Computed values

At the hybrid DFT (HSE06) level, a Si vacancy near the SiO2/Si0.75Ge0.25(110) interface (Si0.75Ge0.25 strained to Si) (z = 2.6 Å into Si0.75Ge0.25, with z = 0 at interface 2, site surrounded by 2 Ge and 2 Si nearest neighbours) (remark: one site in one model; this method missed its lab check) shows an isotropic Ge-73 hyperfine coupling of the atom with the most spin (charge state -1) of -148.5 MHz.
According to r2SCAN+rVV10, the etch step (*Ge)SiHCl2 → *GeH + SiCl2(g) (SiCl2 leaving) on H-terminated Ge(111) (one H per surface Ge atom) (1.25 nm² supercell) (remark: this method missed its lab check on desorption) has a reaction energy (to the separated products) of 2.15 eV.
At the optB88-vdW//rev-vdW-DF2 level, the reaction SiH4* → SiH3* + H* on Rh(111) precovered with 2.5 Me-amd per nm² (1.57 nm² cell, Me-amd: N,N'-dimethylacetamidinate) (remark: the same calculation in rev-vdW-DF2 missed its lab check on clean surfaces' barriers; it may split as it lands; the path may rise further; only an estimate, as no saddle converged) shows an activation barrier from the adsorbed reactant of 0.08 eV.
According to HSE06-D3(BJ)//r2SCAN+rVV10 with a ωB97M-V cluster correction, the etch step (*O)3Si(CH3) + HF(g) + H2O(g) → (*O)2SiF(CH3) + *OH + H2O(g) (HF breaking the Si-O back bond, with H2O as the proton's relay) on α-cristobalite SiO2(101) surface with 4.9 Si-CH3 groups per nm² (1.63 nm² supercell) (remark: not checked against measurements) has a co-adsorption energy of both molecules before reaction (negative if bound) of -0.82 eV, a reaction energy (from the separated reactants to the separated products) of 0.60 eV and a reaction energy (from the separated reactants to the adsorbed products, before desorption) of 0.44 eV.